According to MACE-MPA-0 (machine-learned potential), NaHTe (P21/m) (remark: doubtful: it relaxed to a cell whose proportions differ from the given one's by over 8%) has a volume of 25.9 A^3/atom.

As measured, CuGaSe2 (I-42d) has a band gap of 1.66 eV (bulk sample grown by CVD). At the DFT-r2SCAN level, chalcopyrite CuGaSe2 (+1.5% biaxial strain in the (110) plane) shows a calculated lowest direct bandgap of 0.487 eV.